* monoclinic ZrO2 (space group P21/c), Ag on Zr's site, charge +1, atom: O with 3 Zr at 2.07 to 2.14 Å, 2.8 Å from the defect: DFT-r2SCAN (remark: metastable, as the same atoms form a lower defect; the ground state's spin is unsure) Bader charge of O (ground state) -1.29 e, change in the Bader charge of O (from the perfect crystal) 0.07 e
* substitutional N on the Si site near the Si(001) surface covered with Si4O5N2, 7.3 Å into the Si from interface 1: DFT-r2SCAN (remark: one site in one model; one charge is only metastable; the same calculation in HSE06 missed its lab check) transition level above valence band of Si (+1/0) -0.08 eV
* YF3(010) with one added YF3 unit, reaction Y* + 3 F* → YF3(g) at the added Y atom (originally bonded to 6 F), 1.66 nm² cell: r2SCAN+rVV10 (remark: not checked against measurements) desorption energy of the etch product 3.49 eV
* wurtzite zinc oxide, Pt_{Zn}, charge -1, 1 unpaired electron, Pt relaxed off the site: DFT-HSE06 on-site force constant of Pt (softest direction) 6.6 eV/Å², on-site force constant of Pt (intermediate direction) 8.3 eV/Å², on-site force constant of Pt (stiffest direction) 22.4 eV/Å²
* NH2/NH-terminated a-Si3N4 (4.3 NH2 nm⁻², 4.3 NH nm⁻²), etch step (*N)3Si(OH) + H2O(g) + H2O(g) → (*N)2Si(OH)2 + *NH + H2O(g) (H2O breaking the Si-N back bond, with a second H2O as the proton's relay), at the Si that starts bonded to O at 1.65, N at 1.73, N at 1.78 and N at 1.79 Å, whose 1.78 Å bond breaks, 1.16 nm² cell: rev-vdW-DF2//r2SCAN+rVV10 (remark: not checked against measurements; one patch of a glass that a learned potential made; one site of one small amorphous model; the surface is metastable, as it has a lower form) co-adsorption energy of both molecules before reaction (negative if bound) -1.39 eV, reaction energy (from the separated reactants to the separated products, at the best site found) -1.52 eV
* gas-phase abstraction Ru(CH3)Cp(CO)2 + CH3 → Ru(CH2)Cp(CO)2 + CH4: PW6B95-D3(BJ)//ωB97X-D3(BJ) (remark: the same calculation in ωB97M-V missed its lab check on transition metals' reaction enthalpies) reaction enthalpy at 298 K -26.0 kJ/mol
* amorphous In-Zn oxide (In:Zn = 5:1), O atom (bonded to 3 In; to 4 In without the defect; 1.76 Å from the defect) at an O vacancy (charge +2; the missing O was bonded to 3 In; nearest metals In at 1.9 Å, In at 2.1 Å, In at 3.0 Å, In at 3.6 Å and In at 3.7 Å): DFT-r2SCAN (remark: not checked against measurements; a learned potential made the glass; includes a lasting rearrangement of the glass; without the cell's charged background, about 0.2 eV higher per unit of positive charge; with the core hole its sign may differ) initial-state O 1s binding-energy shift (relative to its element's mean in the defect-free film) -0.20 eV, initial-state O 1s binding-energy shift (relative to the same atom without the defect) -0.44 eV
* interstitial sodium near the interface of SiO2 on Si3N4, 4.4 Å into the amorphous Si3N4 from interface 2, bonded to 4 N at charge +1, bonded to 4 N at charge -1: DFT-HSE06 (remark: one site in one model; this method missed its lab check; includes rebonding) mass-weighted displacement ΔQ between the charge states (+1/-1) 7.5 amu^½ Å
* NiSi (nickel monosilicide) (space group Pnma, #62), migration of the boron interstitial: RPBE on rescaled r2SCAN geometries (remark: not checked against measurements; the barrier for three-dimensional diffusion is at rougher settings; one hop wasn't confirmed by a DFT saddle, so a barrier may be higher) migration barrier for diffusion in three dimensions (without zero-point energy) 0.98 eV, migration barrier for diffusion in three dimensions (with zero-point energy from r2SCAN) 0.97 eV
* reaction Ru(acac)2(CO)2* → Ru(CH3C(O)CC(CH3)O)(acac)(CO)2* + H* on Al-terminated RuAl(100) precovered with 1.9 acac per nm², 1.61 nm² cell, acac: acetylacetonate: rev-vdW-DF2 zero-point correction to the forward barrier -0.20 eV
* gas-phase DEA reaction MoCl5(NH2) + e⁻ → MoCl4(NH2) + Cl⁻: CCSD(T)//ωB97X-D3(BJ) (remark: not checked against measurements; some of this molecule's thresholds have a large triples correction) thermochemical threshold energy at 0 K -2.30 eV
* lone H atom on freestanding monolayer h-BN hosting a 21.8° tilt boundary of 5–7 rings with homonuclear B–B bonds, the relaxed defect's two sides differ, and one is called the upper: transition-state theory on RPBE-D3(0) on r2SCAN+rVV10 geometries (remark: not checked against measurements; the atom probably desorbs more easily than it passes; rough, by a factor of ten or more; no tunnelling) log10 of the rate of crossing the barrier through the sheet in s⁻¹ (from where it lands from above, 25 °C) -16.0, log10 of the rate of crossing the barrier through the sheet in s⁻¹ (from where it lands from above, 400 °C) 0.3